First-principles data

Q: What does DFT-r2SCAN give for orthorhombic CaTiO3 (Pnma)?
A: The lattice thermal conductivity along a at 300 K by the Boltzmann equation in r2SCAN is 3.38 W/(m K), the lattice thermal conductivity along b at 300 K by the Boltzmann equation in r2SCAN is 3.02 W/(m K), the lattice thermal conductivity along c at 300 K by the Boltzmann equation in r2SCAN is 3.06 W/(m K), the free path beyond which half of the heat is carried at 300 K by the Boltzmann equation in r2SCAN is 1.5 nm, the mean lattice thermal conductivity with one isotope of each element at 300 K by the Boltzmann equation in r2SCAN is 3.18 W/(m K) and the share of the heat-carrying phonons' scattering that is by four-phonon collisions at 300 K by the Boltzmann equation in r2SCAN is 20.3 %.
In experiments on CaTiO3 (Pnma), the thermal conductivity is 0.0473 W/(cm K), or 4.73 W/(m K) (317.8 K) and the thermal conductivity is 4.7 W/(m K) (ceramic, 298 K, 2.2% porosity).

Q: What does DFT-r2SCAN give for In4GeSb2Te (#121)?
A: The volume is 34.0 Å³/atom.

Task: estimate the DFT-r2SCAN result for KCuTe2 (#14).
Answer: shear modulus 10 GPa and Young's modulus 27 GPa

Q: What does HSE06+D3 give for AgCd2AlTe4 (#121)?
A: The formation energy is -0.43 eV/atom.

Q: What does an independent-particle absorption spectrum (r2SCAN, shifted to HSE06's gap) give for ScGaO3 (#12)?
A: The computed height of the onset of absorption above the band gap is 0.06 eV, the birefringence at 589 nm is 0.069 and the refractive index at 589 nm is 1.92.

Task: estimate the DFT-r2SCAN result for Y3ONS2 (#12).
Answer: computed band gap 2.59 eV

Task: estimate the DFT-r2SCAN result for changchengite (BiIrS).
Answer: formation energy -0.34 eV/atom

Q: What does DFT-HSE06 give for LaAuO3 (#14)?
A: The computed band gap is 3.54 eV.